pristine (100) facet of MgO, one impact of a neutral 25 eV H atom, incident along the normal, on a line that passes 1.09 Å from O at the top and 1.11 Å from Mg at the top, slab at 0 K by r2SCAN molecular dynamics (remark: not checked against measurements; the slab is thin for this impact; one trajectory, not a mean) -> kinetic energy of the transmitted H 20.18 eV, share of its energy that the transmitted H keeps 80.7 %, exit angle of the transmitted H (from the normal) 10 degrees, scattering angle of the transmitted H (from its incident direction) 10 degrees